{"formula": "trigonal tin dioxide", "sg": "P3̄m1, No. 164", "case": "isolated sheet, 3-layer slab", "xc": "PBE+rVV10L", "E_vac − E_CBM [eV]": 6.22, "observed": "SnO2 (rutile, P42/mnm): electron affinity 4.5 eV (approximate, from conduction band minimum versus vacuum)"}
{"formula": "trigonal TiSiC₂", "sg": "P3m1, No. 156", "case": "P_C (site 8 of 8), 1 of 24 replaced", "xc": "PBE", "substitution energy E_sub [eV]": -0.11}
{"formula": "monoclinic ZrHf₅C₆", "sg": "C2/m, No. 12", "xc": "PBE", "D_calc [g/cm^3]": 11.57, "average nearest-neighbour interatomic distance [Å]": 2.324, "unit-cell edge length a [Å]": 17.11, "lattice constant b [Å]": 3.295, "unit-cell parameter c [Å]": 5.704, "angle β between the conventional lattice vectors a and c [degrees]": 109.5}
{"formula": "rhombohedral Hf₂ZrSe₆", "sg": "R3̄, No. 148", "case": "isolated sheet, 2-layer slab", "xc": "r²SCAN+D3(BJ)-ATM", "valence band maximum below the vacuum level [eV]": 5.91}
{"formula": "orthorhombic K₂PbPCl", "sg": "Cmmm, No. 65", "xc": "SevenNet-l3i5 (machine-learned potential)", "remark": "doubtful: it relaxed to a cell whose proportions differ from the given one's by over 8%; without LO-TO splitting", "maximum zone-center phonon frequency (no LO-TO splitting) [cm^-1]": 146}
{"formula": "monoclinic ZnCdV₂O₇", "sg": "C2, No. 5", "xc": "SevenNet-0 (machine-learned potential)", "modulus of rigidity (Hill average) [GPa]": 14.76, "E_Hill [GPa]": 42.00, "maximum zone-centre phonon frequency ω_max of the modelled cell [cm^-1]": 877.8, "Poisson's ratio (Hill)": 0.423, "polycrystalline P-wave velocity [km/s]": 5.068, "polycrystalline transverse sound velocity [km/s]": 1.848}
{"formula": "HfZr2S2Se2Te2", "sg": "C2", "xc": "PET-OMat-S (machine-learned potential)", "remark": "doubtful: it includes the strain energy of another functional's geometry", "formation energy [eV/atom]": -1.26}
{"formula": "rhombohedral WV₆N₇", "sg": "R3̄, No. 148", "case": "Nᵢ⁰, supercell of 28 atoms", "xc": "r²SCAN", "maximum atomic displacement in the host lattice [Å]": 0.589}
{"formula": "monoclinic In₂AlPAs₂", "sg": "Cm, No. 8", "case": "As_In⁰, 30-atom cell, chemical potentials of the pure elements", "xc": "optB86b-vdW", "remark": "doubtful: it includes the strain energy of another functional's geometry", "defect formation energy [eV]": 1.50}
{"formula": "SbNbTe4", "sg": "P2/m", "case": "Mo substituting for Nb, 1 in 4", "xc": "PBEsol", "substitution energy E_sub [eV]": 0.99}
{"formula": "monoclinic Sn₄GeCSi₁₀", "sg": "Cm, No. 8", "xc": "SevenNet-0 (machine-learned potential)", "modulus of rigidity (Hill average) [GPa]": 23.06, "E_Hill [GPa]": 61.69, "maximum zone-centre phonon frequency ω_max of the modelled cell [cm^-1]": 548.0, "enthalpy of mixing ΔH_mix from the Cm end members Sn₂GeSi₅ and Sn₂CSi₅ [meV atom⁻¹]": 39.62}
{"formula": "cubic Be₄CuZn", "sg": "F4̄3m, No. 216", "case": "Pt_Cu, x_Pt = 25%", "xc": "PBE", "unit-cell edge length a [Å]": 6.126, "mean distance between the dopant and its 16 nearest neighbours [Å]": 2.573, "atomic volume change ΔΩ/Ω_0 [%]": 1.435}